Computed values

Task: estimate the PBEsol on HSE06 geometries result for a defect pair of interstitial N and interstitial H in wurtzite aluminum nitride [P6_3mc] (charge +1, spin 1/2, about C1 symmetry, nucleus: Al with 4 N at 1.84 to 1.93 Å, 2.73 Å from the atom with the most spin).
Answer: ²⁷Al quadrupolar coupling constant 14.3 MHz and Voronoi spin population of the atom 0.022 electrons

Q: What does DD-PBE0 on HSE06 geometries give for C on Al's site next to a vacancy of Al in α-Al2O3 [R-3c] (charge +3, spin 5/2, about C1 symmetry, nucleus: Al with 6 O at 1.83 to 2.00 Å, 1.98 Å from the atom with the most spin)?
A: The ²⁷Al quadrupolar coupling constant is 5.79 MHz and the Voronoi spin population of the atom is -0.016 electrons.